DFT results

Compound  Space group  Functional  Remark  Formation enthalpy [eV per atom]
MnAsSe  P21/c, No. 14  hybrid DFT (HSE06)  doubtful: it includes the strain energy of another functional's geometry  0.06